Task: estimate the DFT-HSE06 result for the Al_{Si}-N_{O} associate in alpha-quartz silicon(IV) oxide (P3221) (charge +1, spin 1/2, about C1 symmetry, nucleus: O with 2 Si at 1.59 to 1.63 Å, 2.73 Å from the atom with the most spin).
Answer: ¹⁷O A-tensor eigenvalue of smallest magnitude -1.45 MHz, ¹⁷O principal hyperfine coupling constant (middle by magnitude) -1.53 MHz, largest-magnitude principal value of the ¹⁷O hyperfine tensor -13.1 MHz and core correction A_1c to the ¹⁷O Fermi-contact hyperfine coupling 2.89 MHz

Task: estimate the DFT-HSE06 result for Ge_{Hf} in hafnon (hafnium(IV) silicate) (charge -1, spin 1/2, about C2v symmetry, nucleus: O with 1 Si at 1.60 Å and 1 Hf at 2.01 Å, 2.64 Å from the atom with the most spin, mean of 2 alike) (remark: this charge is never the stable one).
Answer: ¹⁷O A-tensor eigenvalue of smallest magnitude -5.88 MHz, ¹⁷O principal hyperfine coupling constant (middle by magnitude) -5.88 MHz, largest-magnitude principal value of the ¹⁷O hyperfine tensor -18.5 MHz and core correction A_1c to the ¹⁷O Fermi-contact hyperfine coupling 3.08 MHz

Q: What does DFT-HSE06 give for Nb_{Hf} in baddeleyite-type hafnium(IV) oxide (charge -1, spin 1, about C1 symmetry, nucleus: O with 3 Hf at 2.12 to 2.23 Å and 1 Nb at 2.22 Å, 2.22 Å from the atom with the most spin)?
A: The ¹⁷O A-tensor eigenvalue of smallest magnitude is 1.21 MHz, the ¹⁷O principal hyperfine coupling constant (middle by magnitude) is -3.84 MHz, the largest-magnitude principal value of the ¹⁷O hyperfine tensor is 4.07 MHz and the core correction A_1c to the ¹⁷O Fermi-contact hyperfine coupling is 1.02 MHz.

Q: What does DFT-HSE06 give for O_{N} in disilicon dinitride oxide (Cmc21) (charge 0, spin 1/2, about C1 symmetry, nucleus: O with 2 Si at 1.62 to 1.63 Å, 4.4 Å from the atom with the most spin) (remark: this charge is never the stable one)?
A: The ¹⁷O A-tensor eigenvalue of smallest magnitude is -4.04 MHz, the ¹⁷O principal hyperfine coupling constant (middle by magnitude) is -4.11 MHz, the largest-magnitude principal value of the ¹⁷O hyperfine tensor is -6.44 MHz and the core correction A_1c to the ¹⁷O Fermi-contact hyperfine coupling is 0.49 MHz.

Task: estimate the DFT-HSE06 result for Cu_{Ga} in beta-gallium sesquioxide (C2/m) (charge +1, spin 3/2, on the Ga site with 6 O at a mean 2.00 Å, about Cs symmetry, nucleus: O with 2 Ga at 1.93 Å and 1 Cu at 2.03 Å, 2.03 Å from the atom with the most spin).
Answer: ¹⁷O A-tensor eigenvalue of smallest magnitude -4.91 MHz, ¹⁷O principal hyperfine coupling constant (middle by magnitude) -18.2 MHz, largest-magnitude principal value of the ¹⁷O hyperfine tensor -101 MHz and core correction A_1c to the ¹⁷O Fermi-contact hyperfine coupling 30.8 MHz

Q: What does DFT-HSE06 give for O_{i} in corundum (aluminum(III) oxide) (charge +1, spin 1/2, about C1 symmetry, nucleus: O with 1 O at 1.33 Å and 3 Al at 1.90 to 2.08 Å, 1.33 Å from the atom with the most spin)?
A: The ¹⁷O A-tensor eigenvalue of smallest magnitude is 16.4 MHz, the ¹⁷O principal hyperfine coupling constant (middle by magnitude) is 20.6 MHz, the largest-magnitude principal value of the ¹⁷O hyperfine tensor is -90.9 MHz and the core correction A_1c to the ¹⁷O Fermi-contact hyperfine coupling is 27.1 MHz.

Task: estimate the DFT-HSE06 result for a vacancy of O in HfZrO4 (Pc) (polar orthorhombic phase, Hf and Zr in alternate (001) planes, charge +1, spin 1/2, on the O site with 1 Hf and 2 Zr at a mean 2.11 Å, about C1 symmetry, nucleus: O with 2 Hf at 2.05 to 2.14 Å and 1 Zr at 2.13 Å, 3.21 Å from the atom with the most spin).
Answer: ¹⁷O A-tensor eigenvalue of smallest magnitude -6.35 MHz, ¹⁷O principal hyperfine coupling constant (middle by magnitude) -6.40 MHz, largest-magnitude principal value of the ¹⁷O hyperfine tensor -18.4 MHz and core correction A_1c to the ¹⁷O Fermi-contact hyperfine coupling 2.99 MHz

Task: estimate the DFT-HSE06 result for a vacancy of O next to a vacancy of O in cubic Y2O3 (Ia-3) (charge -1, spin 1/2, about C2 symmetry, nucleus: O with 4 Y at 2.22 to 2.34 Å, 2.34 Å from the atom with the most spin, mean of 2 alike).
Answer: ¹⁷O A-tensor eigenvalue of smallest magnitude -3.60 MHz, ¹⁷O principal hyperfine coupling constant (middle by magnitude) -4.04 MHz, largest-magnitude principal value of the ¹⁷O hyperfine tensor -10.9 MHz and core correction A_1c to the ¹⁷O Fermi-contact hyperfine coupling 1.40 MHz

Task: estimate the DFT-HSE06 result for interstitial F next to interstitial F in bixbyite In2O3 (Ia-3) (charge -1, spin 1/2, about C1 symmetry, nucleus: O with 3 In at 2.13 to 2.26 Å and 1 F at 2.31 Å, with the most spin).
Answer: ¹⁷O A-tensor eigenvalue of smallest magnitude 79.5 MHz, ¹⁷O principal hyperfine coupling constant (middle by magnitude) 80.5 MHz, largest-magnitude principal value of the ¹⁷O hyperfine tensor -313 MHz and core correction A_1c to the ¹⁷O Fermi-contact hyperfine coupling 113 MHz

Task: estimate the DFT-HSE06 result for the W_{In}-V_{Ga} associate in indium gallium zinc oxide (P2/m) (Ga and Zn ordered in rows, charge +1, spin 1/2, on the In site with 6 O at a mean 2.19 Å, about C1 symmetry, nucleus: O with 2 Ga at 1.88 to 1.91 Å and 1 Zn at 2.00 Å, 2.59 Å from the atom with the most spin) (remark: not fully relaxed).
Answer: ¹⁷O A-tensor eigenvalue of smallest magnitude -0.15 MHz, ¹⁷O principal hyperfine coupling constant (middle by magnitude) -0.42 MHz, largest-magnitude principal value of the ¹⁷O hyperfine tensor -20.7 MHz and core correction A_1c to the ¹⁷O Fermi-contact hyperfine coupling 5.24 MHz

Task: estimate the DFT-HSE06 result for the Ge_{Si}-O_{N} associate in β-trisilicon tetranitride (charge 0, spin 1/2, on the N site with 3 Si at a mean 1.73 Å, about Cs symmetry, nucleus: O with 2 Si at 1.64 Å, part of the defect, 3.21 Å from the atom with the most spin) (remark: this charge is never the stable one).
Answer: ¹⁷O A-tensor eigenvalue of smallest magnitude 0.07 MHz, ¹⁷O principal hyperfine coupling constant (middle by magnitude) 0.44 MHz, largest-magnitude principal value of the ¹⁷O hyperfine tensor 0.47 MHz and core correction A_1c to the ¹⁷O Fermi-contact hyperfine coupling -0.01 MHz

Task: estimate the DFT-HSE06 result for a vacancy of Ge in rutile GeO2 (P42/mnm) (charge -3, spin 1/2, about C1 symmetry, nucleus: O with 2 Ge at 1.91 to 1.92 Å, with the most spin).
Answer: ¹⁷O A-tensor eigenvalue of smallest magnitude 80.1 MHz, ¹⁷O principal hyperfine coupling constant (middle by magnitude) 84.2 MHz, largest-magnitude principal value of the ¹⁷O hyperfine tensor -317 MHz and core correction A_1c to the ¹⁷O Fermi-contact hyperfine coupling 113 MHz

Task: estimate the DFT-HSE06 result for a vacancy of Ti in anatase TiO2 (I41/amd) (charge -3, spin 1/2, about C2v symmetry, nucleus: O with 2 Ti at 1.98 Å, with the most spin) (remark: this charge is never the stable one).
Answer: ¹⁷O A-tensor eigenvalue of smallest magnitude 81.9 MHz, ¹⁷O principal hyperfine coupling constant (middle by magnitude) 83.8 MHz, largest-magnitude principal value of the ¹⁷O hyperfine tensor -304 MHz and core correction A_1c to the ¹⁷O Fermi-contact hyperfine coupling 112 MHz

Q: What does DFT-HSE06 give for Cu on Zn's site next to N on O's site in wurtzite ZnO (P63mc) (charge +2, spin 1, about Cs symmetry, nucleus: O with 4 Zn at 1.94 to 1.97 Å, 2.89 Å from the atom with the most spin, mean of 2 alike)?
A: The ¹⁷O A-tensor eigenvalue of smallest magnitude is -0.67 MHz, the ¹⁷O principal hyperfine coupling constant (middle by magnitude) is -0.72 MHz, the largest-magnitude principal value of the ¹⁷O hyperfine tensor is -4.04 MHz and the core correction A_1c to the ¹⁷O Fermi-contact hyperfine coupling is 0.76 MHz.

Task: estimate the DFT-HSE06 result for Si_{Zr} in monoclinic zirconium(IV) oxide (charge +1, spin 1/2, about C1 symmetry, nucleus: O with 1 Si at 1.62 Å and 2 Zr at 2.17 to 2.19 Å, 2.73 Å from the atom with the most spin).
Answer: ¹⁷O A-tensor eigenvalue of smallest magnitude -2.66 MHz, ¹⁷O principal hyperfine coupling constant (middle by magnitude) -2.73 MHz, largest-magnitude principal value of the ¹⁷O hyperfine tensor -11.8 MHz and core correction A_1c to the ¹⁷O Fermi-contact hyperfine coupling 2.16 MHz